Simulation summary

Compound & Symmetry & Functional & Calculated band gap [eV] \\
\hline
Ba₂Zn₂As₂O & I4/mmm, No. 139 & DFT (r2SCAN) & 0.0 \\